Simulation summary

| Formula | Case | Method | Remark | Doping reaction energy (reactant: rutile TiO₂, by-product: monoclinic ZrO₂) [eV per Ti] |
|---|---|---|---|---|
| unsupported 6-cation-layer ZrO₂ (001) slab cleaved from the monoclinic P21/c phase | 2×1 cell, bare, doped with 1 Ti for Zr per 54 Å² cell, dopants in the second cation layer | one-shot HSE06 on r2SCAN+rVV10 orbitals and geometries | not checked against measurements | 0.025 |